Simulation summary

Q: What does MACE-MPA-0 (machine-learned potential) give for the neutral N self-interstitial in Ge3Si3N8 (space group R3) (28-atom host supercell, chemical potentials taken from the elemental phases)?
A: The defect formation energy is 3.2 eV.

Q: What does r²SCAN+SOC give for a neutral Si-on-W antisite (next to 2 Ge and 8 Si) in W4Ge3Si5 (space group Amm2) (24-atom host supercell, chemical potentials taken from the elemental phases) (remark: doubtful: it includes the strain energy of another functional's geometry)?
A: The defect formation energy is 4.7 eV.

Task: estimate the GGA-PBEsol result for a neutral Zn-on-Cd antisite (site 2 of 3) in Cd5ZnO6 (space group P-3m1) (36-atom cell, from the pure elements).
Answer: defect formation energy -0.3 eV

Q: What does GGA-PBEsol give for a neutral Zr vacancy in AlB2-type zirconium diboride (space group P6/mmm) (24-atom host supercell, B-rich regime)?
A: The defect formation energy is 3.0 eV.

Q: What does SevenNet-0 (machine-learned potential) give for a neutral O vacancy (next to 1 In, 1 Nb and 1 Sc) in ScInNb2O8 (space group P2) (24-atom host supercell, chemical potentials taken from the elemental phases)?
A: The defect formation energy is 4.9 eV.

Q: What does PET-OMat-S (machine-learned potential) give for a neutral Si vacancy (site 1 of 2) in CaZrCo4Si4 (space group C2/m) (30-atom host supercell, chemical potentials taken from the elemental phases)?
A: The defect formation energy is 3.5 eV.

Task: estimate the MACE-MPA-0 (machine-learned potential) result for a neutral Co-on-Al antisite (next to 6 Al and 8 Cu) in CoCu2Al3 (space group P4/mmm) (24-atom cell, from the pure elements).
Answer: defect formation energy 0.1 eV

Q: What does SevenNet-0 (machine-learned potential) give for a neutral Ga vacancy in cadmium gallate spinel (28-atom host supercell, chemical potentials taken from the elemental phases)?
A: The defect formation energy is 8.5 eV.

Q: What does r²SCAN give for a neutral Pt-on-Y antisite in yttrium platinum bismuthide (space group R3m) (referenced to the elemental phases, 24 atoms per supercell, biaxial ε_∥ = -1.5% in (111)) (remark: doubtful: it includes the strain energy of another functional's geometry)?
A: The defect formation energy is 4.7 eV.

Q: What does LDA give for a neutral Sn vacancy in SnSi2 (space group I4/mmm) (27-atom host supercell, Sn-rich regime) (remark: doubtful: it includes the strain energy of another functional's geometry)?
A: The defect formation energy is 0.9 eV.

Task: estimate the PBE+D3(BJ) result for a neutral Mo vacancy (next to 3 S and 3 Te) in Mo2S3Te (space group P3m1) (24-atom cell, from the pure elements).
Answer: defect formation energy 4.0 eV

Task: estimate the GGA-PBEsol result for a neutral Si vacancy in cubic trivanadium silicide (32-atom host supercell, Si-rich regime).
Answer: defect formation energy 5.3 eV

Q: What does LAK give for a neutral Mo vacancy in a sheet of MoS2 (36-atom cell, S-rich) (remark: doubtful: it includes the strain energy of another functional's geometry)?
A: The defect formation energy is 4.5 eV.

Task: estimate the PET-MAD-S 1.6+D3(BJ) (machine-learned potential) result for a neutral F interstitial in Ga3AsSb2 (space group I-4m2) (30-atom cell, from the pure elements).
Answer: defect formation energy -2.2 eV

Task: estimate the MACE-MPA-0 (machine-learned potential) result for a neutral O vacancy (next to 2 Al, 1 Cu and 1 In) in Cu2InAlO4 (space group C2/m) ((001) biaxial strain ε = -0.5% (indexed on the ordered crystal's axes), 32 atoms per cell, elemental reference states).
Answer: defect formation energy 4.2 eV

Task: estimate the PET-MAD-S 1.6 (machine-learned potential) result for neutral interstitial B in ThRhAl (space group P31m) (27-atom host supercell, chemical potentials taken from the elemental phases).
Answer: defect formation energy 1.4 eV

Task: estimate the r²SCAN result for a neutral Al vacancy in Zr2AlC MAX phase (32-atom host supercell, chemical potentials taken from the elemental phases).
Answer: defect formation energy 2.5 eV

Q: What does r²SCAN give for a neutral P vacancy (site 1 of 2) in Al4P3Sb (space group Amm2) (32-atom host supercell, chemical potentials taken from the elemental phases) (remark: doubtful)?
A: The defect formation energy is 3.7 eV.

Task: estimate the optB88-vdW result for a neutral Se vacancy (site 1 of 3) in Nb2Se3Te (space group P3m1) (under +1% of biaxial strain in the (0001) plane, 24-atom cell, from the pure elements) (remark: doubtful: it includes the strain energy of another functional's geometry).
Answer: defect formation energy 2.4 eV

Q: What does GGA-PBE give for neutral interstitial B in alpha-gallium (32-atom host supercell, chemical potentials taken from the elemental phases) (remark: doubtful)?
A: The defect formation energy is 2.3 eV.

Task: estimate the GGA-PBE result for a neutral V vacancy in Mg2BiVO6 (space group Pnma) (40-atom cell, from the pure elements).
Answer: defect formation energy 12.1 eV

Q: What does GGA-PBEsol give for a neutral Zn interstitial in Cd2Zn3S5 (space group Cm) (30-atom cell, from the pure elements)?
A: The defect formation energy is 2.4 eV.

Task: estimate the r²SCAN+rVV10 result for a neutral H interstitial in AlCu (space group P4/mmm) (32-atom cell, Al-rich).
Answer: defect formation energy 1.2 eV

Task: estimate the MACE-MPA-0 (machine-learned potential) result for a neutral O vacancy (next to 1 Hf and 2 Zr) in HfTiZr2O8 (space group C222) (36-atom host supercell, chemical potentials taken from the elemental phases).
Answer: defect formation energy 6.0 eV